| Formula | Case | Theory | Remark | Result |
|---|---|---|---|---|
| wurtzite AlN with 4.17% Be and 4.17% Sn on the cation sublattice | 0 GPa, Al44Be2Sn2N48 quasirandom supercell, single configuration | r2SCAN+rVV10 | - | average AIM (Bader) charge of Al 2.50 e; average AIM (Bader) charge of Be 1.73 e; average AIM (Bader) charge of Sn 2.04 e; average AIM (Bader) charge of N -2.45 e |
| sphalerite-structure AlN:(Mg,Mo) with 12.5 at.% Mg and 4.17 at.% Mo relative to all cations | 0 GPa, Al40Mg6Mo2N48 quasirandom supercell, single configuration | r2SCAN+rVV10 | - | average AIM (Bader) charge of Al 2.49 e; average AIM (Bader) charge of Mg 1.69 e; average AIM (Bader) charge of Mo 2.25 e; average AIM (Bader) charge of N -2.38 e |
| AlN:Gd (8.33 cat%), layered hexagonal structure with the layers fixed flat | 0 GPa, Al44Gd4N48 quasirandom supercell, single configuration | r2SCAN+rVV10 | - | average AIM (Bader) charge of Al 2.52 e; average AIM (Bader) charge of Gd 1.86 e; average AIM (Bader) charge of N -2.46 e |
| ZrO2 in the polar orthorhombic Pca2_1 structure with Al replacing 3.12% and Y replacing 3.12% of the cations, charge-balanced by vacancies on 1.56% of the O sites | 0 GPa, Zr30AlYO63 quasirandom supercell, single configuration | r2SCAN+rVV10 | - | average AIM (Bader) charge of Al 2.58 e; average AIM (Bader) charge of Zr 2.69 e; average AIM (Bader) charge of Y 2.25 e; average AIM (Bader) charge of O -1.36 e |
| wz-AlN with a cation-site Lu concentration of 33.3% | (0001) epitaxial film, +1% biaxial strain, alloy modeled by one Al32Lu16N48 SQS | r2SCAN+rVV10 | - | average AIM (Bader) charge of Al 2.49 e; average AIM (Bader) charge of Lu 1.93 e; average AIM (Bader) charge of N -2.30 e |
| ZrO2 in the polar orthorhombic Pca2_1 structure with Al replacing 3.12% and Ga replacing 3.12% of the cations, charge-balanced by vacancies on 1.56% of the O sites | 0 GPa, Zr30AlGaO63 quasirandom supercell, single configuration | r2SCAN+rVV10 | - | average AIM (Bader) charge of Al 2.59 e; average AIM (Bader) charge of Zr 2.69 e; average AIM (Bader) charge of Ga 2.02 e; average AIM (Bader) charge of O -1.35 e |
| wz-Al0.67Sc0.33N with a cation-site Ga concentration of 16.7% | (0001) epitaxial film, -3% biaxial strain, alloy modeled by one Al24Sc16Ga8N48 SQS | r2SCAN+rVV10 | - | average AIM (Bader) charge of Al 2.50 e; average AIM (Bader) charge of Sc 1.87 e; average AIM (Bader) charge of Ga 1.64 e; average AIM (Bader) charge of N -2.14 e |
| zinc blende AlN doped with 16.7% Lu on the cation sites | 0 GPa, Al40Lu8N48 quasirandom supercell, single configuration | r2SCAN+rVV10 | - | average AIM (Bader) charge of Al 2.48 e; average AIM (Bader) charge of Lu 1.90 e; average AIM (Bader) charge of N -2.39 e |
| halite-type Al0.75Sc0.25N with gadolinium replacing 16.7% of the host cations | 0 GPa, Al28Sc12Gd8N48 quasirandom supercell, single configuration | r2SCAN+rVV10 | - | average AIM (Bader) charge of Al 2.50 e; average AIM (Bader) charge of Sc 1.89 e; average AIM (Bader) charge of Gd 1.87 e; average AIM (Bader) charge of N -2.24 e |
| rock salt Al0.67Sc0.33N with Zn on 4.17% of the cation sites and Ti on 4.17% of the cation sites | stress-free, one quasi-random Al28Sc16Ti2Zn2N48 cell | r2SCAN+rVV10 | - | average AIM (Bader) charge of Al 2.52 e; average AIM (Bader) charge of Sc 1.89 e; average AIM (Bader) charge of Zn 1.15 e; average AIM (Bader) charge of Ti 2.10 e; average AIM (Bader) charge of N -2.24 e |
| wz-AlN with a cation-site B concentration of 16.7% | (0001) epitaxial film, +2% biaxial strain, alloy modeled by one Al40B8N48 SQS | r2SCAN+rVV10 | - | average AIM (Bader) charge of Al 2.50 e; average AIM (Bader) charge of B 2.17 e; average AIM (Bader) charge of N -2.44 e |
| AlN:Sc (50 cat%), layered hexagonal structure with the layers fixed flat | in-plane lattice fixed to that of wurtzite (0001) at -2% biaxial strain, one Al24Sc24N48 special quasirandom structure | r2SCAN+rVV10 | - | average AIM (Bader) charge of Al 2.51 e; average AIM (Bader) charge of Sc 1.85 e; average AIM (Bader) charge of N -2.18 e |
| zinc blende Al0.83Sc0.17N doped with 8.33% Gd on the cation sites | 0 GPa, Al36Sc8Gd4N48 quasirandom supercell, single configuration | r2SCAN+rVV10 | - | average AIM (Bader) charge of Al 2.48 e; average AIM (Bader) charge of Sc 1.86 e; average AIM (Bader) charge of Gd 1.84 e; average AIM (Bader) charge of N -2.33 e |
| wz-AlN with a cation-site Gd concentration of 33.3% | (0001) epitaxial film, +2% biaxial strain, alloy modeled by one Al32Gd16N48 SQS | r2SCAN+rVV10 | - | average AIM (Bader) charge of Al 2.48 e; average AIM (Bader) charge of Gd 1.87 e; average AIM (Bader) charge of N -2.27 e |
| layered hexagonal (held flat) Al0.67Sc0.33N with Ca on 4.17% of the cation sites and Si on 4.17% of the cation sites | stress-free, one quasi-random Al28Sc16Si2Ca2N48 cell | r2SCAN+rVV10 | - | average AIM (Bader) charge of Al 2.51 e; average AIM (Bader) charge of Sc 1.88 e; average AIM (Bader) charge of Si 3.09 e; average AIM (Bader) charge of Ca 1.39 e; average AIM (Bader) charge of N -2.27 e |
| layered hexagonal (held flat) Al0.75Sc0.25N with Y on 16.7% of the cation sites | clamped to the wurtzite phase's (0001) plane at 0% biaxial strain, one quasi-random Al28Sc12Y8N48 cell | r2SCAN+rVV10 | - | average AIM (Bader) charge of Al 2.50 e; average AIM (Bader) charge of Y 1.94 e; average AIM (Bader) charge of Sc 1.86 e; average AIM (Bader) charge of N -2.25 e |
| wurtzite Al0.67Sc0.33N:Ti with 6.25% cation-site substitution and 2.08% of cation sites vacant for charge compensation | 0 GPa, Al28Sc16Ti3N48 quasirandom supercell, single configuration | r2SCAN+rVV10 | - | average AIM (Bader) charge of Al 2.49 e; average AIM (Bader) charge of Sc 1.89 e; average AIM (Bader) charge of Ti 2.04 e; average AIM (Bader) charge of N -2.21 e |
| m-phase HfO2 (P21/c), Al dopant at 6.25% of cation sites, O vacancies at 1.56% (charge-compensating) and 3.12% (uncompensated) of O sites | 0 GPa, Hf30Al2O61 quasirandom supercell, single configuration | r2SCAN+rVV10 | - | average AIM (Bader) charge of Al 2.58 e; average AIM (Bader) charge of Hf 2.64 e; average AIM (Bader) charge of O -1.38 e |
| sphalerite-structure AlN:(Mg,Zr) with 8.33 at.% Mg and 8.33 at.% Zr relative to all cations | 0 GPa, Al40Mg4Zr4N48 quasirandom supercell, single configuration | r2SCAN+rVV10 | - | average AIM (Bader) charge of Al 2.49 e; average AIM (Bader) charge of Zr 2.26 e; average AIM (Bader) charge of Mg 1.69 e; average AIM (Bader) charge of N -2.40 e |
| tetragonal Hf0.5Zr0.5O2 (P42/nmc) whose cation sites are 3.12% Al and 3.12% Sc and whose O sites are 1.56% vacant for charge compensation | 0 GPa, Hf15Zr15AlScO63 quasirandom supercell, single configuration | r2SCAN+rVV10 | the tetragonal cell is distorted, and is tetragonal only on average | average AIM (Bader) charge of Al 2.59 e; average AIM (Bader) charge of Hf 2.73 e; average AIM (Bader) charge of Zr 2.69 e; average AIM (Bader) charge of Sc 2.13 e; average AIM (Bader) charge of O -1.37 e |
| wurtzite AlN with 8.33% Ca and 8.33% Ti on the cation sublattice | (0001) epitaxial film, -1% biaxial strain, alloy modeled by one Al40Ca4Ti4N48 SQS | r2SCAN+rVV10 | - | average AIM (Bader) charge of Al 2.50 e; average AIM (Bader) charge of Ca 1.42 e; average AIM (Bader) charge of Ti 2.05 e; average AIM (Bader) charge of N -2.37 e |
| wz-Al0.83Sc0.17N with a cation-site In concentration of 16.7% | 0 GPa, Al32Sc8In8N48 quasirandom supercell, single configuration | r2SCAN+rVV10 | - | average AIM (Bader) charge of Al 2.49 e; average AIM (Bader) charge of In 1.53 e; average AIM (Bader) charge of Sc 1.90 e; average AIM (Bader) charge of N -2.23 e |
| layered hexagonal (held flat) AlN with La on 8.33% of the cation sites, with the dopants confined to every second basal plane | stress-free, Al44La4N48 cell | r2SCAN+rVV10 | - | average AIM (Bader) charge of Al 2.51 e; average AIM (Bader) charge of La 1.78 e; average AIM (Bader) charge of N -2.45 e |
| wurtzite AlN with 12.5% Ga and 12.5% La on the cation sublattice | 0 GPa, Al36Ga6La6N48 quasirandom supercell, single configuration | r2SCAN+rVV10 | - | average AIM (Bader) charge of Al 2.49 e; average AIM (Bader) charge of La 1.79 e; average AIM (Bader) charge of Ga 1.62 e; average AIM (Bader) charge of N -2.29 e |